Relaxed structures from a DFT study of these cases:
- an As vacancy with added 2 F near the interface of Al2O3 on As-terminated In0.5Ga0.5As(001)
- an As vacancy near the interface of Al2O3 on As-terminated In0.5Ga0.5As(001)

They can include metastable forms and reference structures, such as a clean host or a free molecule. Learned potentials proposed many of the starting structures, and made any amorphous part.

A periodic cell (Al58As55F2Ga24H4In24O81, charge +1), relaxed in r2SCAN:
248
Lattice="11.849 0 0 0 11.7451 0 -0.5169 -0.4714 31.2563" pbc="T T T"
As 0.918 0.756 0.242
As 7.944 2.072 0.23
As 4.163 4.759 0.244
As 8.127 7.782 0.262
As 10.736 4.967 0.432
H 5.278 5.785 0.37
As 0.761 6.631 0.527
As 9.62 9.742 0.635
As 3.483 9.404 0.657
In 0 2.831 1.545
In 5.82 8.784 1.557
Ga 2.676 11.534 1.607
In 5.759 3.006 1.704
Ga 8.552 0.059 1.751
Ga 2.676 5.803 1.939
Ga 9.041 6.029 1.874
In 11.721 8.713 1.912
As 4.133 1.378 3.021
As 10.12 1.47 3.096
As 7.436 4.491 3.115
As 4.234 7.277 3.209
As 7.28 10.243 3.213
As 1.452 4.191 3.298
As 1.437 10.224 3.33
As 10.172 7.372 3.531
In 5.696 0.005 4.643
Ga 8.738 2.914 4.577
In 11.631 -0.013 4.672
Ga 2.886 2.815 4.678
In 5.773 5.805 4.701
Ga 2.854 8.731 4.693
In 11.764 5.727 4.779
Ga 8.69 8.848 4.773
As 1.456 1.41 6.142
As 7.362 1.456 6.08
As 4.206 4.302 6.164
As 10.062 4.324 6.166
As 1.494 7.277 6.172
As 7.329 7.328 6.173
As 4.171 10.251 6.16
As 10.077 10.291 6.2
Ga 2.804 -0.039 7.617
Ga 8.714 0.022 7.602
In 5.807 2.877 7.636
In 11.716 2.893 7.619
Ga 2.841 5.806 7.602
Ga 8.72 5.859 7.598
In 11.709 8.768 7.599
In 5.768 8.808 7.659
As 4.185 1.422 9.1
As 10.089 1.448 9.083
As 1.449 4.396 9.088
As 7.362 4.405 9.086
As 4.171 7.284 9.076
As 10.083 7.327 9.076
As 1.441 10.257 9.079
As 7.388 10.296 9.099
In -0.16 -0.02 10.543
Ga 2.825 2.928 10.524
Ga 8.743 2.948 10.514
In 11.669 5.856 10.545
Ga 2.808 8.767 10.498
In 5.806 -0.003 10.591
In 5.751 5.846 10.575
Ga 8.752 8.826 10.561
As 1.423 1.502 11.979
As 7.396 1.536 12.035
As 10.093 4.359 12.02
As 7.356 7.346 12.002
As 1.38 7.39 11.984
As 4.229 10.169 11.962
As 4.164 4.364 12.063
As 10.13 10.29 12.073
Ga 2.856 -0.029 13.248
Ga 8.702 5.849 13.412
Ga 2.72 5.895 13.376
Ga 8.801 0.111 13.48
In -0.155 2.936 13.534
In 5.818 2.953 13.586
In -0.133 8.832 13.592
In 5.817 8.784 13.565
As 4.143 1.317 14.807
As 4.067 7.269 14.879
As 10.009 7.282 14.911
As 1.596 10.41 14.889
As 7.452 10.405 14.895
As 1.353 4.543 14.952
As 10.174 1.5 15.124
As 7.376 4.529 15.051
Ga 2.758 2.888 16.07
Ga 2.951 8.923 16.324
Ga 8.852 8.95 16.328
In 5.673 -0.106 16.403
In 0.014 -0.045 16.527
Ga 8.741 3.046 16.485
In 5.533 5.824 16.492
In 11.544 5.916 16.529
F 1.336 1.903 16.9
As 6.659 8.03 17.506
As 0.838 8.098 17.513
As 4.518 3.604 17.578
H 8.46 0.426 17.721
As 7.351 1.462 17.758
As 4.783 9.644 17.909
As 10.783 9.66 17.946
As 10.053 4.508 18.24
F 1.758 -0.032 18.625
H 1.172 7.844 18.968
Al 3.014 3.887 19.338
O 1.411 4.573 19.725
O 9.565 11.441 19.729
O 0.016 1.81 19.826
Al -0.13 3.615 19.829
O 6.894 5.834 19.789
Al 6.927 7.772 19.906
Al 1.574 0.86 20.04
Al 8.655 5.652 19.966
Al 7.43 1.699 20.206
O 2.759 2.287 20.21
O 6.942 9.524 20.24
O 4.451 0.223 20.332
O 8.792 7.424 20.38
Al 10.392 0.982 20.47
O 9.125 2.274 20.493
O 3.817 5.057 20.512
Al 8.306 10.61 20.529
Al 5.591 10.714 20.6
O 5.998 2.695 20.684
Al 4.407 1.838 20.76
Al 5.468 5.663 20.823
O 7.082 0.103 20.907
Al 2.128 5.747 21.005
O 5.436 7.427 21.051
O 1.15 -0.142 21.382
O 2.629 7.423 21.389
O 11.18 3.715 21.567
O 8.76 4.893 21.593
O 0.368 6.304 21.563
Al 9.845 8.177 21.658
O -0.304 8.817 21.833
O 9.136 9.808 21.869
Al 9.317 3.242 21.997
Al 4.136 8.223 22.005
O 4.721 9.938 22.017
O 10.492 0.696 22.255
O 4.268 2.615 22.435
Al 6.099 3.252 22.428
O 6.223 5.048 22.355
Al 1.077 7.764 22.368
Al 0.65 10.323 22.392
O 1.975 4.713 22.492
O 7.741 2.485 22.587
Al 0.16 4.909 22.599
Al 7.902 5.825 22.905
Al 2.708 3.243 22.989
O 9.27 7.093 22.976
O 1.931 9.306 23.025
Al 9.718 10.779 23.217
Al 11.4 1.796 23.324
O 1.23 2.402 23.388
Al 4.762 10.9 23.569
O 5.853 0.699 23.695
O 10.064 2.937 23.657
O 4.093 7.633 23.714
O 11.387 10.652 23.816
O 8.446 -0.041 23.984
Al 7.445 1.413 23.974
O 3.516 0.444 24.142
O 1.225 7.209 24.068
O 7.072 7 24.196
O 6.049 3.091 24.271
O 11.426 5.09 24.292
O 8.273 4.775 24.366
O 6.115 9.967 24.374
Al 4.623 1.847 24.485
O 9.035 9.374 24.519
Al 8.789 7.65 24.611
Al 2.569 8.481 24.561
O 3.248 3.254 24.704
Al 5.39 7.123 24.785
Al 9.928 4.237 24.885
O 3.745 9.889 24.851
O -0.095 1.316 25.015
Al 7.701 10.39 24.963
Al 6.651 4.537 25.103
Al 1.443 2.291 25.288
O 5.112 5.423 25.286
Al 0.792 6.013 25.309
Al -0.173 -0.38 25.402
Al 2.997 -0.381 25.687
O 7.869 1.604 25.772
Al 3.614 4.577 25.88
O 2.444 5.818 25.946
O 9.55 6.882 25.941
O 1.325 10.67 25.939
Al 5.305 9.785 25.994
O 2.437 1.224 26.305
O 4.932 1.887 26.283
O 0.926 3.606 26.28
O 5.323 8.026 26.316
O 2.207 8.358 26.318
O 9.831 3.387 26.426
O 10.268 -0.059 26.472
Al 9.506 1.588 26.574
O 7.095 10.201 26.598
Al 6.548 2.242 26.776
O 6.797 4.007 26.752
O 0.269 6.637 26.881
O 4.397 11.04 26.882
Al 10.562 7.463 27.238
O 11.121 9.168 27.257
Al 1.112 9.476 27.344
O 3.497 3.785 27.489
Al 2.098 6.901 27.487
Al 3.472 1.966 27.569
Al 1.063 3.596 28.018
Al 10.591 10.736 27.989
Al 5.181 7.545 28.051
O 3.807 6.448 28.237
O 9.357 1.856 28.343
Al 9.662 3.634 28.271
O 8.388 8.39 28.347
Al 7.666 9.945 28.265
O 6.884 1.933 28.433
Al 6.734 4.771 28.353
O 6.565 6.508 28.439
O 0.425 11.056 28.381
O 1.828 2.066 28.63
O 11.308 4.022 28.71
O 1.64 5.222 28.731
O 1.747 8.372 28.665
O 9.025 11.04 28.73
Al 4.727 11.144 28.654
O 8.442 4.832 28.765
O 10.315 6.683 28.837
O 4.672 9.083 28.782
O 4.435 1.264 28.921
Al 3.589 4.831 29.01
O 6.522 11.092 29.026
Al 8.42 6.797 29.102
Al 7.988 0.732 29.216
O 5.41 4.017 29.225
O 2.936 10.971 29.157
Al 1.516 0.391 29.35
Al -0.161 5.638 29.437
Al 3.027 9.214 29.584
Al 5.661 2.28 29.709
H 9.546 9.454 30.466

A periodic cell (Al58As55F2Ga24H4In24O81, net moment 1 μB), relaxed in r2SCAN:
248
Lattice="11.849 0 0 0 11.7451 0 -0.5169 -0.4714 31.2563" pbc="T T T"
As 0.922 0.764 0.234
As 7.935 2.075 0.222
As 4.153 4.752 0.23
As 8.118 7.771 0.259
As 10.695 4.931 0.424
H 5.266 5.778 0.377
As 0.721 6.592 0.508
As 9.605 9.735 0.635
As 3.474 9.401 0.652
In -0.022 2.817 1.554
In 5.805 8.77 1.56
Ga 2.662 11.527 1.61
Ga 8.534 0.05 1.747
In 5.743 2.996 1.698
Ga 2.651 5.787 1.922
Ga 9.024 6.01 1.877
In 11.708 8.689 1.899
As 4.117 1.371 3.024
As 10.097 1.454 3.1
As 7.412 4.48 3.118
As 4.208 7.26 3.202
As 7.262 10.235 3.213
As 1.434 4.182 3.299
As 1.413 10.208 3.323
As 10.156 7.36 3.529
In 5.675 -0.008 4.649
Ga 8.715 2.901 4.583
In 11.604 -0.034 4.674
Ga 2.865 2.806 4.686
In 5.746 5.792 4.703
Ga 2.831 8.717 4.692
In 11.744 5.715 4.786
Ga 8.671 8.835 4.777
As 1.424 1.397 6.138
As 7.338 1.445 6.086
As 4.184 4.292 6.174
As 10.039 4.31 6.168
As 1.473 7.266 6.178
As 7.302 7.318 6.172
As 4.144 10.237 6.16
As 10.052 10.275 6.21
Ga 2.77 -0.053 7.617
Ga 8.684 0.008 7.617
In 11.686 2.877 7.631
Ga 2.819 5.798 7.619
Ga 8.695 5.848 7.603
In 11.686 8.753 7.615
In 5.785 2.865 7.652
In 5.741 8.794 7.668
As 4.143 1.412 9.092
As 10.06 1.431 9.097
As 1.425 4.38 9.092
As 7.342 4.397 9.095
As 4.146 7.279 9.095
As 10.057 7.309 9.082
As 1.418 10.243 9.091
As 7.348 10.288 9.11
Ga 2.795 2.912 10.542
Ga 8.716 2.935 10.537
Ga 2.784 8.763 10.535
In 5.744 -0.017 10.599
In 11.661 -0.041 10.564
In 5.728 5.834 10.593
In 11.649 5.842 10.557
Ga 8.725 8.817 10.568
As 1.404 1.476 11.997
As 7.321 1.533 12.022
As 10.103 4.324 12.034
As 7.334 7.339 12.007
As 1.349 7.379 12.001
As 4.182 10.184 12.014
As 4.135 4.35 12.074
As 10.093 10.272 12.08
Ga 2.779 -0.049 13.349
Ga 8.699 5.826 13.391
Ga 2.697 5.888 13.392
Ga 8.752 0.124 13.454
In -0.17 2.869 13.582
In 5.768 2.931 13.623
In -0.153 8.839 13.624
In 5.794 8.782 13.581
As 4.08 1.324 14.91
As 9.996 7.246 14.899
As 4.039 7.275 14.894
As 7.445 10.392 14.895
As 1.365 4.501 14.984
As 7.357 4.54 15.021
As 1.478 10.437 14.989
As 10.114 1.439 15.114
Ga 3.046 3.171 16.16
Ga 2.898 8.931 16.332
Ga 8.83 8.899 16.339
In 5.68 -0.114 16.425
Ga 8.717 3.032 16.436
In 5.602 5.913 16.494
In 11.524 5.872 16.534
In -0.13 -0.071 16.779
As 0.816 8.02 17.54
As 6.651 8.081 17.535
H 8.47 0.413 17.71
As 4.775 3.754 17.694
As 7.362 1.455 17.754
F 1.857 2.912 17.913
As 4.746 9.659 17.925
As 10.694 9.482 17.997
As 10.032 4.475 18.235
F 1.953 0.083 18.66
H 1.151 7.728 18.988
Al 2.87 3.788 19.178
O 9.583 11.426 19.729
Al -0.114 3.618 19.815
O 1.387 4.619 19.768
O 6.896 5.841 19.79
O 0.033 1.812 19.872
Al 6.924 7.769 19.925
Al 8.654 5.651 19.956
Al 1.609 0.899 20.084
Al 7.445 1.698 20.197
O 2.762 2.33 20.346
O 6.942 9.526 20.253
O 4.494 0.276 20.356
O 8.786 7.419 20.395
Al 10.406 0.972 20.462
O 9.138 2.263 20.494
O 3.811 5.024 20.497
Al 8.318 10.601 20.526
Al 5.601 10.733 20.597
O 6.04 2.72 20.693
Al 4.437 1.896 20.773
Al 5.446 5.646 20.799
O 7.108 0.106 20.909
Al 2.173 5.729 20.997
O 5.434 7.419 21.052
O 1.164 -0.144 21.39
O 2.637 7.422 21.392
O 11.184 3.718 21.565
O 8.77 4.89 21.583
O 0.362 6.319 21.578
Al 9.862 8.178 21.651
O -0.291 8.827 21.837
O 9.145 9.807 21.875
Al 9.34 3.244 21.989
Al 4.14 8.227 21.997
O 4.723 9.947 22.009
O 10.5 0.681 22.255
Al 6.143 3.272 22.435
O 6.24 5.064 22.354
Al 1.088 7.76 22.365
Al 0.664 10.321 22.393
O 4.33 2.622 22.476
O 1.987 4.738 22.515
O 7.771 2.491 22.601
Al 0.174 4.917 22.588
Al 2.727 3.244 22.925
Al 7.918 5.829 22.888
O 9.279 7.097 22.976
O 1.949 9.309 23.023
Al 9.742 10.804 23.197
Al 11.427 1.798 23.298
O 1.256 2.4 23.349
Al 4.777 10.909 23.558
O 5.878 0.698 23.711
O 10.087 2.928 23.654
O 4.102 7.646 23.713
O 11.401 10.65 23.82
O 8.466 -0.039 23.989
Al 7.469 1.418 23.978
O 3.533 0.455 24.129
O 1.233 7.226 24.079
O 7.083 6.987 24.213
O 6.086 3.103 24.283
O 11.44 5.094 24.289
O 8.302 4.783 24.356
O 6.127 9.96 24.361
Al 4.639 1.868 24.451
O 9.046 9.37 24.527
Al 8.802 7.648 24.61
Al 2.581 8.491 24.554
O 3.243 3.259 24.679
Al 5.397 7.131 24.78
O 3.758 9.903 24.847
Al 9.949 4.231 24.871
Al 7.713 10.386 24.948
O -0.056 1.325 24.99
Al 6.674 4.57 25.09
Al 1.48 2.311 25.251
O 5.117 5.43 25.279
Al 0.806 6.014 25.302
Al -0.15 -0.361 25.391
Al 3.012 -0.365 25.674
O 7.89 1.613 25.776
Al 3.62 4.578 25.854
O 2.459 5.829 25.944
O 9.558 6.891 25.949
O 1.343 10.682 25.939
Al 5.315 9.796 25.981
O 2.449 1.237 26.294
O 4.939 1.907 26.266
O 0.947 3.614 26.262
O 5.332 8.038 26.313
O 2.227 8.372 26.317
O 9.851 3.397 26.424
O 10.301 -0.031 26.472
Al 9.52 1.603 26.575
O 7.102 10.215 26.587
O 6.816 4.032 26.741
Al 6.558 2.267 26.752
O 0.286 6.643 26.883
O 4.409 11.051 26.876
Al 10.581 7.477 27.228
O 11.136 9.181 27.254
Al 1.129 9.489 27.338
Al 3.489 1.977 27.547
O 3.508 3.797 27.474
Al 2.122 6.915 27.473
Al 1.081 3.604 27.998
Al 5.196 7.561 28.046
Al 10.61 10.753 27.982
O 3.824 6.463 28.237
O 9.369 1.875 28.347
Al 9.678 3.652 28.268
Al 6.748 4.787 28.341
Al 7.677 9.965 28.252
O 6.893 1.955 28.413
O 6.579 6.522 28.432
O 8.391 8.41 28.357
O 0.443 11.065 28.383
O 1.84 2.077 28.621
Al 4.74 11.158 28.644
O 11.327 4.043 28.698
O 1.66 5.234 28.716
O 1.761 8.383 28.661
O 9.037 11.059 28.715
O 8.456 4.85 28.756
O 10.329 6.702 28.829
O 4.686 9.097 28.784
O 4.446 1.279 28.907
Al 3.606 4.841 28.993
O 6.534 11.113 29.016
Al 8.431 6.811 29.093
Al 7.997 0.753 29.201
O 5.421 4.035 29.216
O 2.954 10.985 29.161
Al 1.532 0.405 29.344
Al -0.125 5.667 29.392
Al 3.041 9.226 29.582
Al 5.672 2.295 29.691
H 9.521 9.456 30.464

A periodic cell (Al58As55F2Ga24H4In24O81, net moment 1 μB), relaxed in r2SCAN:
248
Lattice="11.849 0 0 0 11.7451 0 -0.5169 -0.4714 31.2563" pbc="T T T"
As 0.924 0.748 0.243
As 7.985 2.046 0.24
As 4.13 4.763 0.224
As 8.117 7.734 0.251
As 10.707 4.929 0.421
H 5.265 5.765 0.363
As 0.735 6.605 0.527
As 9.615 9.712 0.624
As 3.492 9.398 0.652
In 5.828 8.76 1.55
In -0.013 2.814 1.55
In 5.755 2.977 1.632
Ga 2.683 11.525 1.61
Ga 8.593 0.04 1.726
Ga 2.662 5.806 1.926
Ga 9.021 5.988 1.865
In 11.712 8.7 1.897
As 4.141 1.372 3.011
As 10.127 1.452 3.111
As 7.415 4.45 3.095
As 4.233 7.265 3.203
As 7.296 10.231 3.195
As 1.451 4.183 3.291
As 1.435 10.204 3.321
As 10.162 7.347 3.514
In 5.703 -0.013 4.625
Ga 8.735 2.899 4.571
In 11.641 -0.029 4.675
Ga 2.889 2.804 4.67
In 5.774 5.782 4.685
Ga 2.857 8.72 4.688
In 11.755 5.712 4.772
Ga 8.686 8.828 4.763
As 1.461 1.399 6.141
As 7.358 1.44 6.076
As 4.204 4.292 6.162
As 10.057 4.309 6.164
As 1.49 7.264 6.164
As 7.325 7.31 6.165
As 4.173 10.243 6.153
As 10.075 10.273 6.195
Ga 2.812 -0.047 7.614
Ga 8.711 0.008 7.597
In 5.806 2.864 7.633
In 11.714 2.882 7.611
Ga 2.838 5.797 7.6
Ga 8.723 5.848 7.594
In 5.769 8.796 7.648
In 11.708 8.754 7.597
As 4.183 1.415 9.103
As 10.088 1.437 9.082
As 1.446 4.385 9.086
As 7.36 4.395 9.086
As 4.17 7.277 9.075
As 10.082 7.314 9.077
As 1.442 10.247 9.076
As 7.384 10.284 9.096
In -0.161 -0.034 10.543
Ga 2.826 2.923 10.526
Ga 8.739 2.936 10.515
In 11.668 5.846 10.543
Ga 2.807 8.759 10.5
In 5.807 -0.011 10.589
In 5.748 5.836 10.575
Ga 8.757 8.82 10.557
As 1.422 1.493 11.98
As 7.391 1.528 12.04
As 10.093 4.348 12.023
As 7.354 7.342 12
As 1.377 7.383 11.988
As 4.227 10.166 11.967
As 4.159 4.36 12.07
As 10.127 10.28 12.079
Ga 2.85 -0.035 13.26
Ga 8.699 5.845 13.408
Ga 2.72 5.896 13.381
Ga 8.815 0.114 13.48
In -0.157 2.92 13.54
In 5.817 2.951 13.586
In -0.129 8.834 13.595
In 5.82 8.782 13.566
As 4.141 1.318 14.817
As 4.064 7.275 14.889
As 10.01 7.277 14.909
As 1.589 10.411 14.91
As 7.46 10.403 14.898
As 1.355 4.537 14.952
As 10.177 1.492 15.144
As 7.373 4.53 15.051
Ga 2.769 2.899 16.088
Ga 2.949 8.925 16.339
Ga 8.855 8.942 16.334
In 5.677 -0.11 16.404
Ga 8.754 3.059 16.481
In 5.537 5.831 16.49
In 11.545 5.91 16.525
In 0.017 -0.045 16.568
F 1.37 1.954 16.975
As 6.657 8.033 17.517
As 0.838 8.085 17.526
As 4.532 3.614 17.59
H 8.461 0.435 17.718
As 7.353 1.472 17.748
As 4.789 9.647 17.93
As 10.777 9.636 17.961
As 10.056 4.52 18.255
F 1.763 -0.04 18.645
H 1.17 7.814 18.979
Al 3.015 3.893 19.337
O 9.564 -0.295 19.734
O 1.414 4.58 19.729
O 0.017 1.816 19.833
Al -0.128 3.624 19.831
O 6.902 5.836 19.799
Al 6.93 7.775 19.912
Al 1.576 0.869 20.048
Al 8.664 5.659 19.975
Al 7.43 1.702 20.189
O 2.758 2.297 20.217
O 4.444 0.231 20.342
O 6.946 9.524 20.252
O 8.792 7.431 20.389
Al 10.391 0.991 20.473
O 9.121 2.279 20.499
O 3.818 5.063 20.517
Al 8.304 10.617 20.53
Al 5.584 10.714 20.582
O 6.006 2.699 20.687
Al 4.411 1.849 20.759
Al 5.471 5.665 20.826
O 7.077 0.109 20.895
Al 2.13 5.754 21.005
O 5.437 7.428 21.055
O 1.149 -0.127 21.394
O 2.629 7.431 21.386
O 11.184 3.716 21.573
O 8.765 4.899 21.603
O 0.368 6.31 21.563
Al 9.845 8.188 21.66
O -0.303 8.827 21.832
O 9.138 9.82 21.873
Al 9.316 3.246 22.005
Al 4.137 8.229 22.003
O 4.719 9.943 22.013
O 10.492 0.706 22.259
O 4.272 2.627 22.433
Al 6.103 3.255 22.431
O 6.225 5.051 22.36
Al 1.078 7.773 22.363
Al 0.649 10.332 22.396
O 1.977 4.726 22.496
O 7.745 2.494 22.602
Al 0.162 4.917 22.601
Al 7.903 5.832 22.911
Al 2.713 3.255 22.988
O 9.274 7.103 22.979
O 1.933 9.315 23.022
Al 9.717 10.794 23.219
Al 11.406 1.808 23.321
O 1.235 2.416 23.385
Al 4.762 10.909 23.563
O 5.852 0.707 23.696
O 10.068 2.945 23.664
O 4.092 7.639 23.711
O 11.385 10.655 23.818
O 8.445 -0.029 23.988
Al 7.441 1.425 23.987
O 3.516 0.453 24.14
O 1.223 7.221 24.062
O 7.072 7.013 24.19
O 6.049 3.094 24.274
O 11.424 5.101 24.291
O 8.272 4.784 24.374
O 6.115 9.977 24.369
Al 4.624 1.853 24.491
O 9.034 9.386 24.519
Al 8.788 7.662 24.611
Al 2.569 8.49 24.559
O 3.253 3.261 24.703
Al 5.39 7.127 24.78
O 3.746 9.898 24.845
Al 9.928 4.244 24.891
O -0.083 1.317 25.006
Al 7.699 10.399 24.963
Al 6.651 4.536 25.11
Al 1.448 2.297 25.286
O 5.113 5.428 25.284
Al 0.788 6.029 25.303
Al -0.171 -0.373 25.403
Al 2.999 -0.374 25.686
O 7.86 1.606 25.786
Al 3.612 4.586 25.88
O 2.439 5.825 25.936
O 9.547 6.893 25.939
O 1.328 10.676 25.934
Al 5.305 9.792 25.99
O 2.44 1.231 26.305
O 4.932 1.893 26.288
O 0.924 3.609 26.275
O 5.321 8.033 26.307
O 2.208 8.365 26.314
O 9.83 3.392 26.43
O 10.271 -0.046 26.47
Al 9.499 1.596 26.583
O 7.093 10.203 26.595
Al 6.543 2.243 26.801
O 6.793 4.007 26.756
O 0.264 6.654 26.87
O 4.399 11.047 26.878
Al 10.557 7.475 27.239
O 11.12 9.18 27.253
Al 1.113 9.485 27.343
O 3.488 3.794 27.486
Al 2.092 6.906 27.485
Al 3.469 1.974 27.575
Al 1.065 3.607 28.012
Al 5.178 7.552 28.042
Al 10.592 10.747 27.99
O 3.804 6.456 28.22
O 9.355 1.861 28.347
Al 9.662 3.638 28.284
O 8.392 8.392 28.34
Al 7.668 9.948 28.263
Al 6.731 4.779 28.354
O 6.564 6.515 28.417
O 0.428 11.066 28.374
O 6.879 1.946 28.459
O 1.827 2.074 28.627
O 11.312 4.028 28.708
O 1.634 5.243 28.711
O 1.745 8.38 28.661
O 9.023 11.046 28.722
Al 4.727 11.152 28.652
O 8.441 4.841 28.755
O 10.316 6.687 28.832
O 4.67 9.089 28.772
O 4.437 1.271 28.922
Al 3.589 4.845 29.008
O 6.52 11.094 29.021
Al 8.418 6.799 29.101
Al 7.987 0.736 29.232
O 5.401 4.032 29.219
O 2.936 10.976 29.15
Al 1.517 0.397 29.354
Al -0.159 5.646 29.435
Al 3.029 9.219 29.583
Al 5.648 2.298 29.74
H 9.56 9.42 30.459

A periodic cell (Al58As55F2Ga24H4In24O81, net moment 1 μB), relaxed in r2SCAN:
248
Lattice="11.849 0 0 0 11.7451 0 -0.5169 -0.4714 31.2563" pbc="T T T"
As 0.857 0.713 0.207
As 7.967 2.087 0.221
As 8.09 7.77 0.245
As 4.144 4.736 0.252
As 10.613 4.86 0.42
H 5.249 5.759 0.465
As 0.642 6.521 0.525
As 9.575 9.723 0.631
As 3.403 9.359 0.667
In 11.763 2.758 1.534
In 5.748 8.746 1.541
Ga 2.592 11.489 1.599
Ga 8.497 0.028 1.715
In 5.715 2.935 1.655
Ga 2.591 5.737 1.909
Ga 8.963 5.964 1.858
In 11.658 8.637 1.882
As 4.061 1.331 2.988
As 10.042 1.405 3.09
As 7.345 4.433 3.095
As 4.144 7.218 3.177
As 7.213 10.204 3.18
As 1.372 4.124 3.274
As 1.345 10.163 3.308
As 10.088 7.319 3.508
Ga 8.645 2.849 4.541
In 5.6 -0.064 4.605
Ga 2.801 2.749 4.649
In 5.665 5.73 4.665
In 11.668 5.654 4.74
Ga 2.761 8.664 4.654
Ga 8.593 8.783 4.742
In 11.526 11.647 4.652
As 7.262 1.389 6.038
As 1.353 1.336 6.096
As 4.105 4.236 6.141
As 9.964 4.246 6.121
As 1.395 7.208 6.127
As 7.221 7.257 6.128
As 4.07 10.181 6.117
As 9.969 10.215 6.181
Ga 8.61 5.771 7.538
Ga 8.591 -0.053 7.565
In 5.705 2.798 7.598
In 11.608 2.812 7.572
Ga 2.729 5.74 7.566
In 5.654 8.727 7.612
In 11.6 8.678 7.559
Ga 2.686 11.623 7.563
As 4.053 1.347 9.027
As 9.978 1.366 9.036
As 1.326 4.327 9.035
As 7.252 4.333 9.043
As 4.056 7.215 9.044
As 9.969 7.22 9.009
As 1.331 10.168 9.034
As 7.257 10.219 9.052
In 5.63 -0.099 10.519
In 11.559 -0.126 10.491
Ga 2.71 2.859 10.452
Ga 8.628 2.862 10.461
In 5.629 5.763 10.536
In 11.54 5.765 10.501
Ga 2.684 8.685 10.475
Ga 8.628 8.713 10.47
As 1.312 1.417 11.892
As 7.222 1.443 11.922
As 7.222 7.28 11.946
As 4.033 4.275 12.011
As 9.979 4.263 11.977
As 1.255 7.288 11.953
As 4.074 10.107 11.952
As 10.001 10.137 11.971
Ga 2.682 -0.088 13.239
Ga 8.62 -0.041 13.286
Ga 2.61 5.802 13.349
Ga 8.559 5.756 13.333
In 11.58 2.788 13.462
In 5.729 2.895 13.518
In 5.667 8.7 13.528
In 11.607 8.75 13.549
As 4.063 1.228 14.783
As 9.895 7.157 14.826
As 7.314 10.314 14.831
As 9.904 1.358 14.859
As 1.224 4.403 14.942
As 3.905 7.219 14.872
As 1.414 10.386 14.909
As 7.246 4.476 14.982
Ga 3.004 3.068 15.906
Ga 8.648 8.761 16.241
Ga 2.824 8.916 16.324
In 11.215 11.37 16.275
In 5.604 -0.175 16.426
Ga 8.727 3.015 16.412
In 5.491 5.846 16.427
In 11.432 5.851 16.511
As 0.695 8.035 17.477
As 4.569 3.635 17.595
As 6.551 7.987 17.564
H 8.319 0.349 17.699
As 7.258 1.443 17.73
F 10.635 1.271 17.85
As 10.517 9.443 17.879
As 4.665 9.595 17.926
As 10.108 4.558 18.346
F 1.907 0.359 18.557
H 0.954 7.745 18.94
Al 3.124 3.971 19.413
Al 10.381 1.277 19.556
O 9.728 -0.273 19.845
O 0.148 2.039 19.837
O 1.554 4.717 19.773
Al -0.005 3.819 19.931
O 7.029 5.897 19.859
Al 8.805 5.715 20.044
Al 7.024 7.818 19.974
Al 1.611 1.019 20.071
Al 7.456 1.759 20.184
O 7.018 9.596 20.209
O 2.864 2.401 20.32
O 9.139 2.36 20.317
O 4.562 0.287 20.372
O 8.852 7.514 20.503
Al 8.402 10.668 20.523
O 3.954 5.131 20.562
O 6.063 2.753 20.738
Al 5.701 10.791 20.669
O 7.187 0.162 20.93
Al 4.484 1.885 20.858
Al 5.603 5.714 20.883
Al 2.256 5.834 21.084
O 5.554 7.479 21.135
O 1.187 -0.079 21.328
O 2.728 7.519 21.433
O 8.933 4.805 21.586
O 0.492 6.363 21.631
O 11.356 3.764 21.667
Al 9.823 8.301 21.846
O -0.286 8.862 21.892
Al 9.512 3.054 22.015
O 9.171 9.97 21.975
Al 4.242 8.29 22.059
O 4.825 10.006 22.06
O 10.388 1.188 22.33
O 6.368 5.067 22.385
Al 1.143 7.856 22.394
Al 0.69 10.405 22.353
O 4.375 2.661 22.526
Al 6.236 3.265 22.503
O 7.863 2.451 22.62
O 2.112 4.797 22.565
Al 0.279 4.986 22.69
Al 8.072 5.676 22.857
Al 9.838 11.348 22.895
O 1.973 9.424 23.025
Al 2.812 3.308 23.05
O 9.156 7.122 23.065
Al -0.369 2.052 23.411
O 1.347 2.464 23.451
Al 4.867 10.978 23.616
O 5.959 0.772 23.747
O 11.374 10.884 23.671
O 10.187 3.189 23.787
O 4.135 7.717 23.766
O 8.551 -0.091 24.041
Al 7.579 1.405 24.034
O 1.297 7.357 24.109
O 3.621 0.527 24.186
O 6.136 3.215 24.329
O 8.356 4.799 24.376
O -0.271 5.229 24.366
O 6.201 9.999 24.393
Al 4.727 1.94 24.526
O 7.005 6.776 24.566
Al 2.613 8.616 24.574
O 3.303 3.284 24.777
Al 8.719 7.423 24.807
Al 5.308 7.147 24.938
O 9.011 9.084 24.949
O 3.819 9.975 24.862
Al 10.009 4.501 25.041
Al 7.836 10.295 24.987
O -0.04 1.432 25.071
Al 6.687 4.797 25.091
Al -0.157 -0.291 25.32
Al 1.537 2.339 25.347
O 5.02 5.453 25.372
Al 0.867 6.187 25.356
Al 3.048 -0.322 25.7
O 7.992 1.696 25.782
O 1.337 10.711 25.849
Al 3.584 4.6 25.958
O 2.476 5.899 26.021
O 9.696 6.535 25.971
Al 5.386 9.875 26.022
O 5.017 1.96 26.326
O 2.275 8.44 26.337
O 2.499 1.248 26.371
O 1.04 3.634 26.363
O 5.304 8.129 26.409
O 10.334 0.009 26.457
O 9.92 3.499 26.513
Al 9.632 1.698 26.575
O 7.119 10.308 26.619
Al 6.651 2.394 26.723
O 6.861 4.161 26.736
O 4.422 11.079 26.929
O 0.332 6.734 26.957
Al 10.567 7.484 27.247
O 11.151 9.192 27.243
Al 1.137 9.53 27.316
Al 2.167 6.989 27.534
Al 3.556 1.996 27.609
O 3.533 3.819 27.569
Al 10.652 10.783 27.943
Al 1.139 3.626 28.09
Al 5.214 7.631 28.131
Al 7.748 9.982 28.238
Al 9.726 3.695 28.337
O 3.854 6.521 28.313
O 8.485 8.402 28.26
O 0.499 11.086 28.339
O 9.445 1.9 28.367
O 6.968 2.023 28.39
Al 6.783 4.855 28.353
O 6.607 6.591 28.467
O 1.891 2.094 28.699
O 1.787 8.453 28.674
O 9.099 11.071 28.717
Al 4.795 11.185 28.694
O -0.467 4.079 28.776
O 8.485 4.903 28.793
O 1.704 5.288 28.773
O 10.364 6.733 28.867
O 4.716 9.159 28.886
O 4.524 1.306 28.954
O 6.605 11.131 29.038
Al 3.65 4.888 29.056
Al 8.469 6.839 29.112
Al 8.055 0.782 29.167
O 2.998 11.045 29.234
O 5.479 4.09 29.255
Al 1.551 0.42 29.361
Al -0.061 5.727 29.383
Al 3.046 9.288 29.622
Al 5.759 2.343 29.678
H 9.494 9.453 30.462
